Computed values

Crystal, Symmetry, Case, Functional, Remark, "Activation energy for Pd-vacancy-mediated diffusion at equilibrium under Pd-rich conditions, referenced to the most stable site [eV]", "Activation energy for Pd-vacancy-mediated diffusion at equilibrium under Si-rich conditions, referenced to the most stable site [eV]"
Pd2Si, P-62m, "dissolved Ge, rich limits set by the pure elements or spontaneous vacancies, ignoring other compounds", PBEsol on r2SCAN geometries, the same calculation in r2SCAN missed its lab check; this route is in doubt, 6.16, 1.74